TASK run on La2 N4 W1 (Fddd) finished: average electron effective mass = 0.48 m_0